DFT results

At the hybrid DFT (HSE06) level, Te on O's site in monoclinic HfO2 [P21/c] (charge +1, spin 1/2, on the O site with 3 Hf at a mean 2.08 Å, about C1 symmetry, nucleus: Hf with 6 O at 2.02 to 2.29 Å and 1 Te at 2.68 Å, 2.68 Å from the atom with the most spin) (remark: this charge is never the stable one) shows a site spin magnetisation (Voronoi-cell integration) of 0.103 electrons, a s contribution to the site's PAW-sphere spin magnetisation of 0.003 electrons, a l = 1 component of the spin population in the atom's PAW sphere of 0.007 electrons and an integrated d spin density inside the atomic PAW sphere of 0.060 electrons.